Relaxed structures from a DFT study of the step GeH4(g) → GeH3* + H* (at the two atoms of one dimer (bare Si and bare Sn)) on clean Si(001)-2×1

They can include metastable forms, forms that only their symmetry keeps from distorting, and reference structures, such as a clean host or a free molecule. Many lattices were held, and may come from another functional. Learned potentials proposed many of the starting structures, and made any amorphous part.

A slab (1 Ge, 36 H, 111 Si and 1 Sn atoms), relaxed in r2SCAN+rVV10 with the first 64 atoms held:
149
Lattice="15.3748 0 0 0 15.3748 0 0 0 22" pbc="T T F"
H 1.922 0.789 4.75
H 5.766 0.789 4.75
H 9.609 0.789 4.75
H 13.453 0.789 4.75
H 1.922 3.055 4.75
H 5.766 3.055 4.75
H 9.609 3.055 4.75
H 13.453 3.055 4.75
H 1.922 4.633 4.75
H 5.766 4.633 4.75
H 9.609 4.633 4.75
H 13.453 4.633 4.75
H 1.922 6.899 4.75
H 5.766 6.899 4.75
H 9.609 6.899 4.75
H 13.453 6.899 4.75
H 1.922 8.476 4.75
H 5.766 8.476 4.75
H 9.609 8.476 4.75
H 13.453 8.476 4.75
H 1.922 10.742 4.75
H 5.766 10.742 4.75
H 9.609 10.742 4.75
H 13.453 10.742 4.75
H 1.922 12.32 4.75
H 5.766 12.32 4.75
H 9.609 12.32 4.75
H 13.453 12.32 4.75
H 1.922 14.586 4.75
H 5.766 14.586 4.75
H 9.609 14.586 4.75
H 13.453 14.586 4.75
Si 1.922 1.922 5.718
Si 5.766 1.922 5.718
Si 9.609 1.922 5.718
Si 13.453 1.922 5.718
Si 1.922 5.766 5.718
Si 5.766 5.766 5.718
Si 9.609 5.766 5.718
Si 13.453 5.766 5.718
Si 1.922 9.609 5.718
Si 5.766 9.609 5.718
Si 9.609 9.609 5.718
Si 13.453 9.609 5.718
Si 1.922 13.453 5.718
Si 5.766 13.453 5.718
Si 9.609 13.453 5.718
Si 13.453 13.453 5.718
Si 0 1.922 7.077
Si 3.844 1.922 7.077
Si 7.687 1.922 7.077
Si 11.531 1.922 7.077
Si 0 5.766 7.077
Si 3.844 5.766 7.077
Si 7.687 5.766 7.077
Si 11.531 5.766 7.077
Si 0 9.609 7.077
Si 3.844 9.609 7.077
Si 7.687 9.609 7.077
Si 11.531 9.609 7.077
Si 0 13.453 7.077
Si 3.844 13.453 7.077
Si 7.687 13.453 7.077
Si 11.531 13.453 7.077
Si 3.909 0 8.429
Si 7.675 0 8.435
Si 11.598 0 8.429
Si 15.361 0 8.435
Si 3.862 3.842 8.431
Si 7.632 3.844 8.437
Si 11.54 3.842 8.437
Si 15.318 3.839 8.424
Si 3.904 7.687 8.43
Si 7.662 7.687 8.431
Si 11.584 7.687 8.43
Si 15.356 7.687 8.436
Si 3.862 11.533 8.431
Si 7.632 11.531 8.437
Si 11.54 11.532 8.437
Si 15.317 11.536 8.424
Si 1.956 0 9.688
Si 9.647 0 9.687
Si 1.893 3.842 9.685
Si 9.581 3.856 9.715
Si 1.951 7.688 9.689
Si 9.628 7.687 9.684
Si 1.893 11.533 9.685
Si 9.581 11.518 9.715
Si 5.794 0 9.887
Si 13.483 0 9.889
Si 5.737 3.842 9.884
Si 13.431 3.827 9.87
Si 5.785 7.687 9.889
Si 13.471 7.688 9.885
Si 5.737 11.533 9.884
Si 13.431 11.548 9.87
Si 1.921 1.922 11.012
Si 9.61 1.918 11.025
Si 1.922 5.763 11.011
Si 9.577 5.789 11.026
Si 1.922 9.612 11.012
Si 9.576 9.586 11.027
Si 1.921 13.452 11.012
Si 9.61 13.457 11.024
Si 5.762 1.92 11.292
Si 13.451 1.918 11.299
Si 13.475 5.744 11.265
Si 5.765 5.757 11.29
Si 5.765 9.617 11.289
Si 13.474 9.631 11.265
Si 5.762 13.455 11.293
Si 13.451 13.457 11.3
Si 3.737 1.816 12.547
Si 0.106 2.026 12.547
Si 0.106 5.645 12.54
Si 7.787 5.711 12.541
Si 11.446 5.716 12.485
Si 3.739 5.868 12.542
Si 3.739 9.508 12.541
Si 0.105 9.728 12.541
Si 7.786 9.663 12.542
Si 11.445 9.66 12.486
Si 0.107 13.347 12.547
Si 3.736 13.56 12.547
Si 11.43 1.773 12.567
Si 7.784 2.016 12.553
Si 7.784 13.358 12.553
Si 11.43 13.603 12.567
Si 0.992 -0.001 13.282
Si 8.676 0 13.301
Si 2.853 3.843 13.282
Si 10.489 3.758 13.259
Si 0.968 7.687 13.26
Si 2.853 11.533 13.281
Si 10.488 11.619 13.26
Si 8.129 7.687 13.78
Si 3.216 0.001 14.004
Si 10.906 0 14.046
Si 0.627 3.839 14.008
Si 8.28 3.856 13.97
Si 3.185 7.688 13.978
Sn 10.735 7.688 13.996
Si 0.627 11.534 14.007
Si 8.279 11.519 13.971
H 11.438 7.689 15.56
H 5.602 7.677 15.794
Ge 7.127 7.683 15.932
H 7.564 6.44 16.707
H 7.555 8.928 16.708

A slab (1 Ge, 36 H, 111 Si and 1 Sn atoms), relaxed in rev-vdW-DF2 with the first 64 atoms held:
149
Lattice="15.3748 0 0 0 15.3748 0 0 0 22" pbc="T T F"
H 1.922 0.789 4.75
H 5.766 0.789 4.75
H 9.609 0.789 4.75
H 13.453 0.789 4.75
H 1.922 3.055 4.75
H 5.766 3.055 4.75
H 9.609 3.055 4.75
H 13.453 3.055 4.75
H 1.922 4.633 4.75
H 5.766 4.633 4.75
H 9.609 4.633 4.75
H 13.453 4.633 4.75
H 1.922 6.899 4.75
H 5.766 6.899 4.75
H 9.609 6.899 4.75
H 13.453 6.899 4.75
H 1.922 8.476 4.75
H 5.766 8.476 4.75
H 9.609 8.476 4.75
H 13.453 8.476 4.75
H 1.922 10.742 4.75
H 5.766 10.742 4.75
H 9.609 10.742 4.75
H 13.453 10.742 4.75
H 1.922 12.32 4.75
H 5.766 12.32 4.75
H 9.609 12.32 4.75
H 13.453 12.32 4.75
H 1.922 14.586 4.75
H 5.766 14.586 4.75
H 9.609 14.586 4.75
H 13.453 14.586 4.75
Si 1.922 1.922 5.718
Si 5.766 1.922 5.718
Si 9.609 1.922 5.718
Si 13.453 1.922 5.718
Si 1.922 5.766 5.718
Si 5.766 5.766 5.718
Si 9.609 5.766 5.718
Si 13.453 5.766 5.718
Si 1.922 9.609 5.718
Si 5.766 9.609 5.718
Si 9.609 9.609 5.718
Si 13.453 9.609 5.718
Si 1.922 13.453 5.718
Si 5.766 13.453 5.718
Si 9.609 13.453 5.718
Si 13.453 13.453 5.718
Si 0 1.922 7.077
Si 3.844 1.922 7.077
Si 7.687 1.922 7.077
Si 11.531 1.922 7.077
Si 0 5.766 7.077
Si 3.844 5.766 7.077
Si 7.687 5.766 7.077
Si 11.531 5.766 7.077
Si 0 9.609 7.077
Si 3.844 9.609 7.077
Si 7.687 9.609 7.077
Si 11.531 9.609 7.077
Si 0 13.453 7.077
Si 3.844 13.453 7.077
Si 7.687 13.453 7.077
Si 11.531 13.453 7.077
Si 3.909 0 8.442
Si 7.675 0 8.447
Si 11.599 0 8.442
Si 15.361 0 8.447
Si 3.862 3.842 8.443
Si 11.538 3.842 8.449
Si 15.318 3.839 8.437
Si 3.905 7.687 8.443
Si 7.661 7.687 8.442
Si 11.585 7.687 8.442
Si 15.356 7.687 8.447
Si 3.862 11.533 8.443
Si 11.538 11.532 8.449
Si 15.318 11.536 8.437
Si 7.632 3.844 8.45
Si 7.632 11.531 8.45
Si 1.955 0 9.714
Si 9.647 0 9.712
Si 1.895 3.842 9.71
Si 9.581 3.856 9.742
Si 1.95 7.688 9.714
Si 9.627 7.688 9.707
Si 1.895 11.532 9.71
Si 9.581 11.518 9.742
Si 5.795 0 9.906
Si 13.485 0 9.91
Si 5.736 3.842 9.904
Si 13.429 3.827 9.888
Si 5.786 7.688 9.91
Si 13.472 7.688 9.903
Si 5.736 11.533 9.904
Si 13.429 11.549 9.888
Si 1.921 1.923 11.049
Si 1.922 5.763 11.048
Si 1.922 9.612 11.048
Si 1.921 13.452 11.048
Si 9.609 1.916 11.062
Si 9.576 5.79 11.062
Si 9.576 9.584 11.063
Si 9.609 13.458 11.061
Si 5.761 1.92 11.32
Si 13.451 1.919 11.327
Si 13.477 5.744 11.289
Si 5.766 5.758 11.319
Si 5.766 9.617 11.319
Si 13.476 9.632 11.289
Si 5.761 13.455 11.32
Si 13.451 13.456 11.328
Si 11.452 5.715 12.526
Si 11.451 9.662 12.526
Si 3.742 1.808 12.593
Si 11.435 1.761 12.612
Si 0.101 2.036 12.593
Si 7.778 2.024 12.598
Si 0.101 5.635 12.585
Si 7.784 5.703 12.587
Si 3.744 5.878 12.587
Si 3.744 9.499 12.587
Si 0.1 9.738 12.585
Si 7.784 9.672 12.587
Si 0.102 13.338 12.592
Si 7.779 13.35 12.597
Si 3.741 13.57 12.592
Si 11.434 13.615 12.612
Si 0.995 -0.001 13.328
Si 8.678 -0.001 13.348
Si 2.851 3.845 13.329
Si 10.483 3.753 13.308
Si 0.968 7.687 13.303
Si 2.851 11.533 13.329
Si 10.481 11.624 13.309
Si 8.123 7.687 13.829
Si 3.235 0.001 14.093
Si 10.923 0 14.136
Si 0.608 3.84 14.098
Si 8.258 3.856 14.06
Si 3.2 7.689 14.068
Sn 10.745 7.689 14.056
Si 0.609 11.534 14.097
Si 8.256 11.519 14.061
H 11.462 7.689 15.631
H 5.58 7.679 15.855
Ge 7.119 7.684 15.999
H 7.555 6.43 16.781
H 7.547 8.94 16.782

A slab (1 Ge, 36 H, 111 Si and 1 Sn atoms), relaxed in PBEsol with the first 64 atoms held:
149
Lattice="15.3748 0 0 0 15.3748 0 0 0 22" pbc="T T F"
H 1.922 0.789 4.75
H 5.766 0.789 4.75
H 9.609 0.789 4.75
H 13.453 0.789 4.75
H 1.922 3.055 4.75
H 5.766 3.055 4.75
H 9.609 3.055 4.75
H 13.453 3.055 4.75
H 1.922 4.633 4.75
H 5.766 4.633 4.75
H 9.609 4.633 4.75
H 13.453 4.633 4.75
H 1.922 6.899 4.75
H 5.766 6.899 4.75
H 9.609 6.899 4.75
H 13.453 6.899 4.75
H 1.922 8.476 4.75
H 5.766 8.476 4.75
H 9.609 8.476 4.75
H 13.453 8.476 4.75
H 1.922 10.742 4.75
H 5.766 10.742 4.75
H 9.609 10.742 4.75
H 13.453 10.742 4.75
H 1.922 12.32 4.75
H 5.766 12.32 4.75
H 9.609 12.32 4.75
H 13.453 12.32 4.75
H 1.922 14.586 4.75
H 5.766 14.586 4.75
H 9.609 14.586 4.75
H 13.453 14.586 4.75
Si 1.922 1.922 5.718
Si 5.766 1.922 5.718
Si 9.609 1.922 5.718
Si 13.453 1.922 5.718
Si 1.922 5.766 5.718
Si 5.766 5.766 5.718
Si 9.609 5.766 5.718
Si 13.453 5.766 5.718
Si 1.922 9.609 5.718
Si 5.766 9.609 5.718
Si 9.609 9.609 5.718
Si 13.453 9.609 5.718
Si 1.922 13.453 5.718
Si 5.766 13.453 5.718
Si 9.609 13.453 5.718
Si 13.453 13.453 5.718
Si 0 1.922 7.077
Si 3.844 1.922 7.077
Si 7.687 1.922 7.077
Si 11.531 1.922 7.077
Si 0 5.766 7.077
Si 3.844 5.766 7.077
Si 7.687 5.766 7.077
Si 11.531 5.766 7.077
Si 0 9.609 7.077
Si 3.844 9.609 7.077
Si 7.687 9.609 7.077
Si 11.531 9.609 7.077
Si 0 13.453 7.077
Si 3.844 13.453 7.077
Si 7.687 13.453 7.077
Si 11.531 13.453 7.077
Si 3.915 0 8.429
Si 7.676 0 8.434
Si 11.605 0 8.429
Si 15.361 0 8.434
Si 3.862 3.842 8.431
Si 7.629 3.844 8.438
Si 11.539 3.843 8.437
Si 15.313 3.84 8.425
Si 3.911 7.687 8.43
Si 7.661 7.687 8.429
Si 11.59 7.687 8.43
Si 15.356 7.687 8.435
Si 3.863 11.533 8.431
Si 7.629 11.531 8.438
Si 11.54 11.532 8.437
Si 15.312 11.535 8.425
Si 1.958 0 9.687
Si 9.65 0 9.686
Si 1.892 3.843 9.685
Si 9.58 3.856 9.718
Si 1.953 7.688 9.687
Si 9.628 7.687 9.68
Si 1.892 11.531 9.685
Si 9.58 11.518 9.718
Si 5.799 0 9.886
Si 13.488 0 9.89
Si 5.735 3.842 9.885
Si 13.427 3.828 9.871
Si 5.789 7.688 9.89
Si 13.475 7.688 9.885
Si 5.735 11.533 9.885
Si 13.427 11.548 9.871
Si 1.922 1.923 11.015
Si 9.61 1.916 11.029
Si 1.923 5.765 11.014
Si 9.579 5.79 11.029
Si 1.923 9.61 11.015
Si 9.579 9.584 11.03
Si 1.922 13.452 11.013
Si 9.611 13.458 11.027
Si 5.763 1.919 11.288
Si 13.45 1.919 11.296
Si 13.481 5.746 11.262
Si 5.769 5.758 11.287
Si 5.769 9.617 11.287
Si 13.48 9.63 11.261
Si 5.763 13.456 11.289
Si 13.45 13.457 11.297
Si 3.741 1.8 12.545
Si 0.103 2.042 12.545
Si 0.108 5.631 12.543
Si 7.788 5.699 12.541
Si 11.452 5.719 12.482
Si 3.745 5.886 12.539
Si 3.745 9.491 12.539
Si 0.107 9.741 12.543
Si 7.788 9.675 12.543
Si 11.451 9.657 12.483
Si 0.104 13.33 12.544
Si 3.74 13.577 12.544
Si 11.434 1.751 12.568
Si 7.782 2.03 12.553
Si 7.782 13.343 12.552
Si 11.432 13.625 12.568
Si 1.008 -0.001 13.232
Si 10.468 3.748 13.211
Si 2.838 3.845 13.233
Si 0.997 7.686 13.219
Si 2.838 11.532 13.232
Si 10.466 11.628 13.211
Si 8.694 -0.001 13.258
Si 8.129 7.687 13.772
Si 3.216 0.001 14.027
Si 0.629 3.838 14.033
Si 8.276 3.857 13.995
Si 3.204 7.688 14.013
Sn 10.729 7.688 13.99
Si 0.629 11.535 14.032
Si 8.274 11.517 13.997
Si 10.906 0 14.078
H 11.431 7.689 15.561
H 5.572 7.681 15.734
Ge 7.105 7.683 15.916
H 7.525 6.431 16.7
H 7.52 8.936 16.702
